First-principles data

Ba₈Ag₂Ga (#8) | DFT (r2SCAN) | average net Bader charge per Ba atom: 0.69 e | average net Bader charge per Ag atom: -1.73 e | average net Bader charge per Ga atom: -2.09 e
Rb₂HfBrCl₅ (#107) | r2SCAN+rVV10 | average net Bader charge per Rb atom: 0.88 e | average net Bader charge per Hf atom: 2.46 e | average net Bader charge per Br atom: -0.67 e | average net Bader charge per Cl atom: -0.71 e
CsLiUBr6 (P-31c) | r2SCAN+U | average net Bader charge per Cs atom: 0.89 e | average net Bader charge per Li atom: 0.92 e | average net Bader charge per U atom: 2.28 e | average net Bader charge per Br atom: -0.68 e
Y2FeIrGa4 (Amm2) | DFT (r2SCAN) | average net Bader charge per Y atom: 1.67 e | average net Bader charge per Fe atom: -0.39 e | average net Bader charge per Ir atom: -1.64 e | average net Bader charge per Ga atom: -0.33 e
Ti₂Ir₂Cu₂GaAl (#115) | DFT (r2SCAN) | average net Bader charge per Ti atom: 1.49 e | average net Bader charge per Ir atom: -2.28 e | average net Bader charge per Cu atom: -0.34 e | average net Bader charge per Ga atom: 0.34 e | average net Bader charge per Al atom: 1.91 e
Yb₂Zr₄O₁₁ (#8) | DFT (r2SCAN) | average net Bader charge per Yb atom: 2.17 e | average net Bader charge per Zr atom: 2.68 e | average net Bader charge per O atom: -1.37 e
Ra₂ScPuO₆ (#225) | r2SCAN+U | average net Bader charge per Ra atom: 1.61 e | average net Bader charge per Sc atom: 2.10 e | average net Bader charge per Pu atom: 2.55 e | average net Bader charge per O atom: -1.31 e
Sc3ZrZn2 (P4/mmm) | DFT (r2SCAN) | average net Bader charge per Sc atom: 1.31 e | average net Bader charge per Zr atom: -0.98 e | average net Bader charge per Zn atom: -1.47 e
YSc₃Mg₄ (#123) | DFT (r2SCAN) | average net Bader charge per Y atom: 0.96 e | average net Bader charge per Sc atom: 0.89 e | average net Bader charge per Mg atom: -0.91 e
La₄SbP₂ (#63) | r2SCAN+rVV10 | average net Bader charge per La atom: 1.39 e | average net Bader charge per Sb atom: -1.78 e | average net Bader charge per P atom: -1.89 e
CaGa₂Te₄ (#82) | r2SCAN+rVV10 | average net Bader charge per Ca atom: 1.52 e | average net Bader charge per Ga atom: 0.70 e | average net Bader charge per Te atom: -0.73 e
CdSeO₃·H₂O (#62) | r2SCAN+rVV10 | average net Bader charge per Cd atom: 1.40 e | average net Bader charge per H atom: 0.63 e | average net Bader charge per Se atom: 2.05 e | average net Bader charge per O atom: -1.18 e
Sc₂Te₃ (#166) | r2SCAN+rVV10 | average net Bader charge per Sc atom: 1.67 e | average net Bader charge per Te atom: -1.11 e
TaNbO₅ (#14) | DFT (r2SCAN) | average net Bader charge per Ta atom: 2.90 e | average net Bader charge per Nb atom: 2.99 e | average net Bader charge per O atom: -1.18 e
Mg₂Ni₅AlB₂ (#127) | DFT (r2SCAN) | average net Bader charge per Mg atom: 1.62 e | average net Bader charge per Ni atom: -0.78 e | average net Bader charge per Al atom: 1.59 e | average net Bader charge per B atom: -0.46 e
C₄H₁₀N₁₆O₈ (#2) | r2SCAN+rVV10 | average net Bader charge per C atom: 1.45 e | average net Bader charge per H atom: 0.50 e | average net Bader charge per O atom: -0.52 e | average net Bader charge per N atom: -0.41 e
ScMoO₄F (#12) | DFT (r2SCAN) | average net Bader charge per Sc atom: 2.22 e | average net Bader charge per Mo atom: 2.78 e | average net Bader charge per O atom: -1.06 e | average net Bader charge per F atom: -0.76 e
Y₂Sc₃S₇ (#12) | DFT (r2SCAN) | average net Bader charge per Y atom: 2.01 e | average net Bader charge per Sc atom: 1.82 e | average net Bader charge per S atom: -1.36 e
Fe(BF₄)F (#15) | r2SCAN+U | average net Bader charge per Fe atom: 1.64 e | average net Bader charge per B atom: 2.52 e | average net Bader charge per F atom: -0.83 e
Na₃MgIn₃I₈ (#166) | r2SCAN+rVV10 | average net Bader charge per Na atom: 0.86 e | average net Bader charge per Mg atom: 1.68 e | average net Bader charge per In atom: 0.64 e | average net Bader charge per I atom: -0.78 e
CuUO₄ (#14) | r2SCAN+U | average net Bader charge per Cu atom: 1.27 e | average net Bader charge per U atom: 3.04 e | average net Bader charge per O atom: -1.08 e
Rh4ZnAl3 (Pmmm) | DFT (r2SCAN) | average net Bader charge per Rh atom: -1.67 e | average net Bader charge per Zn atom: 0.46 e | average net Bader charge per Al atom: 2.08 e
BiPdO₃ (#11) | DFT (r2SCAN) | average net Bader charge per Bi atom: 1.95 e | average net Bader charge per Pd atom: 1.18 e | average net Bader charge per O atom: -1.05 e
HgMnIO₆ (#5) | DFT (r2SCAN) | average net Bader charge per Hg atom: 1.26 e | average net Bader charge per Mn atom: 1.84 e | average net Bader charge per I atom: 3.56 e | average net Bader charge per O atom: -1.11 e
Pd₃Ge₂ (#63) | DFT (r2SCAN) | average net Bader charge per Pd atom: -0.28 e | average net Bader charge per Ge atom: 0.42 e
EuF2 (Fm-3m) | DFT (r2SCAN) | average net Bader charge per Eu atom: 1.70 e | average net Bader charge per F atom: -0.85 e
PuGa₂ (#191) | DFT (r2SCAN) | average net Bader charge per Pu atom: 1.05 e | average net Bader charge per Ga atom: -0.52 e
Li5Nb6O18 (P1) | DFT (r2SCAN) | average net Bader charge per Li atom: 0.91 e | average net Bader charge per Nb atom: 2.88 e | average net Bader charge per O atom: -1.21 e
WFe5 (F-43m) | DFT (r2SCAN) | average net Bader charge per W atom: 0.31 e | average net Bader charge per Fe atom: -0.06 e
C₂H₁₂N₂O₁₆S₃U₂ (#1) | r2SCAN+rVV10 | average net Bader charge per N atom: -1.13 e | average net Bader charge per H atom: 0.29 e | average net Bader charge per U atom: 3.14 e | average net Bader charge per C atom: 0.26 e | average net Bader charge per S atom: 4.10 e | average net Bader charge per O atom: -1.27 e
Fe₂Pd₈Sb (#12) | DFT (r2SCAN) | average net Bader charge per Fe atom: 0.81 e | average net Bader charge per Pd atom: -0.28 e | average net Bader charge per Sb atom: 0.61 e
Sc₂SeO₆ (#150) | DFT (r2SCAN) | average net Bader charge per Sc atom: 2.16 e | average net Bader charge per Se atom: 2.99 e | average net Bader charge per O atom: -1.22 e